According to r2SCAN-D4//ωB97X-D3(BJ), the gas-phase ion-pair formation e⁻ + InMePh → InMe⁺ + Ph⁻ + e⁻ (remark: not checked against measurements) has a thermochemical onset at 0 K of 7.89 eV. According to r2SCAN+rVV10, polar orthorhombic (Pca21) HfO2 with Si on 6.25% of the cation sites ((001) film at 0% biaxial strain, one quasi-random Hf30Si2O64 cell, lowest unconstrained path found for polarization reversal in 32 formula units) has a volume per cation at the transition state of 33.20 Å3 and a theoretical band gap (at the transition state) of 4.98 eV. According to transition-state theory on HSE06-D3(BJ)//r2SCAN+rVV10, the reaction Si-H* + Si2Cl6 → Si-Si(SiCl3)Cl2* + HCl (ligand exchange on a hydrogen-ended surface; SiCl3 = trichlorosilyl) on H-terminated Si(111) (one H per surface Si atom) (in-plane supercell area of 1.15 nm²) (remark: not checked against measurements) has a log10 surface reaction rate constant (s⁻¹, from the adsorbed state, 300 °C) of -7.7 and a log10 surface reaction rate constant (s⁻¹, from the adsorbed state, 400 °C) of -4.7. At the harmonic transition-state theory on RPBE//rev-vdW-DF2 level, *SiH₂ → *SiH + *H on t-MoSi₂(112) (tetragonal phase, Si-terminated) (remark: the surface itself rearranges; no saddle, as the path falls straight to the products) shows a log10 of the forward rate coefficient in s⁻¹ at 200 °C of 6.2, a log10 of the forward rate coefficient in s⁻¹ at 300 °C of 7.3, a log10 of the forward rate coefficient in s⁻¹ at 400 °C of 8.1 and a log10 kb (s⁻¹ per site, unit coverages) at 300 °C of 5.2. At the PBEsol ΔSCF on r2SCAN+rVV10 geometries level, a C atom (in C9H17N2Zr; bonded to H, 2 C and Zr; one of 5 alike) of the adsorbed product of the step O-H* + ZrCp(NMe2)3 → O-Zr(C5H5)(NMe2)2* + HNMe2 on α-cristobalite SiO₂(101) slab with single (Q3) silanols at a coverage of 4.9 nm⁻² (surface coverage 0.61 nm⁻²) (remark: its lab check passed, but had no case like this; the product may have lower forms) shows a C 1s core-electron binding energy (CEBE) from the adsorbate-free substrate's vacuum level on a scale anchored to one measured line of 290.25 eV. At the BEEF-vdW on rev-vdW-DF2 geometries level, an ordered monolayer of the carboxylic acid C9H18O2 (R-COOH → RCOO* + ½ H2, R = octyl) on pristine Cu(111) (remark: not checked against measurements; a small difference, which magnifies errors) shows a reaction energy ΔEr per molecule inserted into the monolayer (from 3.64 to 4.55 molecules/nm², negative if downhill) of -1.1 eV and a reaction energy ΔEr per molecule inserted into the monolayer (from 4.55 to 5.21 molecules/nm², negative if downhill) of 0.1 eV. At the scalar-relativistic MP2 level, a single gas-phase pair of neutral Sc and W atoms (lowest-lying state found, central collision (b = 0), energy in the centre-of-mass frame) (remark: not checked against measurements; lacks spin-orbit coupling, which matters here; less sure, as one determinant describes the pair poorly; far from CCSD(T), as second order isn't enough) shows a distance of closest approach at 1 eV of 1.668 Å. According to scalar-relativistic r2SCAN, a single gas-phase pair of neutral Mn and Ta atoms (lowest-lying state found, central collision (b = 0), energy in the centre-of-mass frame) (remark: not checked against measurements; lacks spin-orbit coupling, which matters here) has a distance of closest approach at 1 eV of 1.573 Å, a distance of closest approach at 3 eV of 1.511 Å, a distance of closest approach at 10 eV of 1.391 Å, a distance of closest approach at 30 eV of 1.236 Å and a distance of closest approach at 100 eV of 1.030 Å. At the HSE06 on r2SCAN geometries level, a Zn atom (neighbours O at 1.94, 1.97, 2.00, 2.17 and 2.35 Å; nearest metal Zn at 2.89 Å; 2.35 Å from the defect) at interstitial H (charge 0; as unbonded H; nearest metals Zn at 2.3 Å, Ga at 2.5 Å, Zn at 2.7 Å, Ga at 2.7 Å and In at 2.7 Å) in amorphous mixed oxide of indium, gallium and zinc in the atomic proportions 1:2:1 (remark: a learned potential made the glass; this form is never the stable one in HSE06) shows a s-orbital spin population in the atom's PAW sphere of -0.004 electrons, an on-site p spin magnetisation within the PAW radius of -0.004 electrons and an on-site d spin population (PAW sphere) of 0.004 electrons. At the r2SCAN ΔSCF on r2SCAN+rVV10 geometries level, an O atom (in C4H10AlO; bonded to C and Al, and to Si of the surface) of reacted AlMe2(OiPr) (split into C4H10AlO (on Ni and Si) and CH3 (on Si)) on clean (010)-oriented NiSi surface (Pnma convention, b shorter than a and c) (surface coverage 0.44 nm⁻²) (remark: not checked against measurements; the thin slab distorts; the surface is metastable, as it has a lower form; other products may be lower) shows a core-level O 1s binding-energy shift (relative to O bonded to C and Al in gaseous AlMe2(OiPr), after adding the adsorbate-free surface's work function) of 0.46 eV, an initial-state part of the O 1s shift (relative to O bonded to C and Al in gaseous AlMe2(OiPr), after adding the adsorbate-free surface's work function) of 2.97 eV and a final-state (screening) part of the O 1s shift (relative to O bonded to C and Al in gaseous AlMe2(OiPr), after adding the adsorbate-free surface's work function) of -2.51 eV. At the rev-vdW-DF2//r2SCAN+rVV10 level, the reaction O-H* + HfCl4 → O-HfCl3* + HCl at a full inhibitor layer of (dimethylamino)trimethylsilane (bound by SiMe3(NMe2) + H* → SiC3H9* + C2H7N; 3.9 per nm²) on a-Ta₂O₅ slab with 4.7 surface OH per nm² (A = 1.27 nm² per cell) (remark: not checked against measurements; one patch of a glass that a learned potential made; the slab has a lower form) shows a reaction energy including product desorption, relative to the separated reactants of 1.69 eV. At the HSE06-D3(BJ)//r2SCAN+rVV10 level, the reaction Sn(PMe3)* + PMe3(g) → Sn(PMe3)2* at a top Sn atom (originally bonded to 6 F) on SnF₄(001) surface (surface area of 1.65 nm² per cell) (remark: not checked against measurements; a state may be metastable) shows a reaction energy of the ligand's uptake of 0.10 eV.